Calculated properties

In3ScO6 (Pc, no. 7) was studied in GGA-PBEsol (remark: doubtful: it includes the strain energy of another functional's geometry), where its mixing energy relative to In2O3 and Sc2O3 in the Pbcn structure equals 13.45 meV per atom.